Calculated properties

* Sc<sub>5</sub>MgCo<sub>4</sub> (P4/mmm, tetragonal): DFT (r2SCAN) maximum local magnetic moment 1.27 Bohr magnetons, magnetisation μ<sub>0M</sub> 0.10 T, abs(P(E<sub>F</sub>)) 38 %, ferromagnetic stabilization energy relative to the lowest competing magnetic order 6 meV per magnetic atom
* NiMn<sub>2</sub>Se<sub>4</sub> (Fd-3m, cubic): DFT (r2SCAN) maximum local magnetic moment 3.78 Bohr magnetons, magnetisation μ<sub>0M</sub> 0.50 T, abs(P(E<sub>F</sub>)) 95 %, ferromagnetic stabilization energy relative to the lowest competing magnetic order 83 meV per magnetic atom
* URuSb<sub>2</sub> (P4/nmm, tetragonal): r²SCAN+rVV10 maximum local magnetic moment 2.24 Bohr magnetons, magnetisation μ<sub>0M</sub> 0.00 T, abs(P(E<sub>F</sub>)) 0.00 %, ferromagnetic stabilization energy relative to the lowest competing magnetic order -52 meV per magnetic atom
* Co<sub>3</sub>Ga (Fm-3m, cubic): DFT (r2SCAN) maximum local magnetic moment 2.12 Bohr magnetons, magnetisation μ<sub>0M</sub> 1.28 T, abs(P(E<sub>F</sub>)) 61 %, ferromagnetic stabilization energy relative to the lowest competing magnetic order 74 meV per magnetic atom
* MnIn31Sn16Se16 (P2): r²SCAN+rVV10 (remark: the magnetic order is undecided) maximum local magnetic moment 4.08 Bohr magnetons, magnetisation μ<sub>0M</sub> 0.00 T, ferromagnetic stabilization energy relative to the lowest competing magnetic order -2 meV per magnetic atom
* MgMnAlO<sub>4</sub> (Imma, orthorhombic): DFT (r2SCAN) maximum local magnetic moment 3.27 Bohr magnetons, magnetisation μ<sub>0M</sub> 0.00 T, ferromagnetic stabilization energy relative to the lowest competing magnetic order -60 meV per magnetic atom
* MnPt5Ge (P4/mmm): DFT (r2SCAN) maximum local magnetic moment 4.10 Bohr magnetons, magnetisation μ<sub>0M</sub> 0.46 T, abs(P(E<sub>F</sub>)) 12 %, ferromagnetic stabilization energy relative to the lowest competing magnetic order 51 meV per magnetic atom
* MnFeAs (P-62m): DFT (r2SCAN) maximum local magnetic moment 3.74 Bohr magnetons, magnetisation μ<sub>0M</sub> 0.00 T, abs(P(E<sub>F</sub>)) 0.00 %, ferromagnetic stabilization energy relative to the lowest competing magnetic order -5 meV per magnetic atom [expt.: MnFeAs (Cu2Sb type, P4/nmm): ordered moment = 3.6 μB (for Mn, M(II) site, mainly Mn)]
* AgCo<sub>7</sub>Ge<sub>8</sub>Te<sub>8</sub> (P1, triclinic): DFT (r2SCAN) (remark: the magnetic order is undecided) maximum local magnetic moment 0.28 Bohr magnetons, magnetisation μ<sub>0M</sub> 0.01 T, abs(P(E<sub>F</sub>)) 15 %, ferromagnetic stabilization energy relative to the lowest competing magnetic order 0.0 meV per magnetic atom
* Cu<sub>3</sub>Sn<sub>3</sub>S<sub>8</sub> (R-3m, rhombohedral): DFT (r2SCAN) maximum local magnetic moment 0.37 Bohr magnetons, magnetisation μ<sub>0M</sub> 0.04 T, abs(P(E<sub>F</sub>)) 100 %, ferromagnetic stabilization energy relative to the lowest competing magnetic order 14 meV per magnetic atom
* Cr<sub>3</sub>GeN (P-42<sub>1</sub>m, tetragonal): DFT (r2SCAN) maximum local magnetic moment 2.51 Bohr magnetons, magnetisation μ<sub>0M</sub> 0.00 T, abs(P(E<sub>F</sub>)) 0.00 %
* Ba<sub>3</sub>Fe<sub>2</sub>O<sub>6</sub> (I4/mmm, tetragonal): DFT (r2SCAN) maximum local magnetic moment 3.57 Bohr magnetons, magnetisation μ<sub>0M</sub> 0.00 T, ferromagnetic stabilization energy relative to the lowest competing magnetic order -227 meV per magnetic atom
* TaMo<sub>2</sub>O<sub>6</sub> (P4<sub>2</sub>/mnm, tetragonal): DFT (r2SCAN) maximum local magnetic moment 1.00 Bohr magnetons, magnetisation μ<sub>0M</sub> 0.00 T, ferromagnetic stabilization energy relative to the lowest competing magnetic order -71 meV per magnetic atom
* IrCd7In16Ge8As32 (Fmm2): r²SCAN+rVV10 maximum local magnetic moment 0.30 Bohr magnetons, magnetisation μ<sub>0M</sub> 0.00 T, abs(P(E<sub>F</sub>)) 0.00 %, ferromagnetic stabilization energy relative to the lowest competing magnetic order -14 meV per magnetic atom
* Li<sub>5</sub>Mn<sub>2</sub>Fe<sub>3</sub>O<sub>10</sub> (C2/c, monoclinic): r²SCAN+U maximum local magnetic moment 3.94 Bohr magnetons, magnetisation μ<sub>0M</sub> 0.00 T, ferromagnetic stabilization energy relative to the lowest competing magnetic order -112 meV per magnetic atom
* Ni2Mn3O8 (C2/m): r²SCAN+U+rVV10 maximum local magnetic moment 2.58 Bohr magnetons, magnetisation μ<sub>0M</sub> 0.46 T, ferromagnetic stabilization energy relative to the lowest competing magnetic order -56 meV per magnetic atom